## initially bare Cu(111), after adsorbing 6.1 I per nm², reaction HI(g) → I(surface) + 1/2 H2(g), 0.66 nm² cell
RPBE//r2SCAN+rVV10 results
remark: r2SCAN+rVV10 missed its lab check
average reaction energy from zero to this coverage: -1.07 eV

## S adsorbed on clean Ir(111), coverage 11.8 nm⁻², reaction H2S(g) → S(surface) + H2(g), simulation cell with a 0.76 nm² cross-section parallel to the surface
RPBE//r2SCAN+rVV10 results
remark: r2SCAN+rVV10 missed its lab check; a rebuilt layer, which a real surface needn't reach
average reaction energy from zero to this coverage: -0.45 eV

## H adsorbed on clean Ru(0001), coverage 5.3 nm⁻², reaction H(g) → H(surface), simulation cell with a 0.76 nm² cross-section parallel to the surface
rev-vdW-DF2//r2SCAN+rVV10 results
remark: r2SCAN+rVV10 missed its lab check
average reaction energy from zero to this coverage: -3.03 eV

## H-terminated Si(110) surface, one H atop each top Si atom, after Cl substitution of 7.2 H nm⁻², reaction H(surface) + HCl(g) → Cl(surface) + H2(g), simulation cell with a 1.25 nm² cross-section parallel to the surface
rev-vdW-DF2//r2SCAN+rVV10 results
remark: r2SCAN+rVV10 missed its lab check on metals
average reaction energy from zero to this coverage: -0.71 eV
mean energy of reaction for raising the coverage from 4.8 per nm² to this value: -0.52 eV